Calculated properties

DFT (r2SCAN) predicts that VFeB₂ in Amm2, No. 38 (external pressure of 10 GPa) (remark: without LO-TO splitting) has a highest zone-center phonon of 839 cm⁻¹.
DFT (PBEsol) gives Ag2InGaTe4 in I-4 (at 2 GPa) (remark: without LO-TO splitting) a highest zone-center phonon of 207 cm⁻¹.
PBEsol+D3(BJ) predicts that ordered RbCl₀.₂₅Br₀.₇₅ in Pm3̄m, No. 221 ([110] axis strained uniaxially by +1.2%) (remark: without LO-TO splitting) has a highest zone-center phonon of 114 cm⁻¹.
HSEsol gives Zr₂CuGe in P4/mmm, No. 123 (remark: without LO-TO splitting) a highest zone-center phonon of 271 cm⁻¹.
MACE-MPA-0 (machine-learned potential) gives MnPt₇ in Fm3̄m, No. 225 (remark: not the ground state; without LO-TO splitting) a highest zone-center phonon of 194 cm⁻¹.
DFT (PBEsol) gives CaTl₂Br₄ in C2/m, No. 12 (remark: without LO-TO splitting) a highest zone-center phonon of 200 cm⁻¹.
PET-OMat-S+D3(BJ) (machine-learned potential) gives ordered InP₀.₂Sb₀.₈ in I4̄, No. 82 (remark: without LO-TO splitting) a highest zone-center phonon of 294 cm⁻¹.
MACE-MPA-0 (machine-learned potential) predicts that keutschite (AgCu₂AsS₄) (remark: without LO-TO splitting) has a highest zone-center phonon of 297 cm⁻¹.
DFT (PBEsol) predicts that NaBrF₂ in P6₃/mmc, No. 194 (at the lattice parameters of NaClF₂) (remark: without LO-TO splitting) has a highest zone-center phonon of 548 cm⁻¹.
DFT (PBEsol) gives diamond (carbon) (-1.2% (110) biaxial strain) (remark: without LO-TO splitting) a highest zone-center phonon of 1355 cm⁻¹. Experiment gives unstrained C (diamond, Fd-3m) a highest zone-centre phonon of 1332 cm⁻¹ (single crystal, T2g, Raman).
hybrid DFT (HSE06) predicts that Ag₂Ga₂STe₃ in C2, No. 5 (external pressure of 1.5 GPa) (remark: without LO-TO splitting) has a highest zone-center phonon of 332 cm⁻¹.
DFT (PBEsol) predicts that La2AgIn3 in P3m1 (at 1.5 GPa) (remark: without LO-TO splitting) has a highest zone-center phonon of 163 cm⁻¹.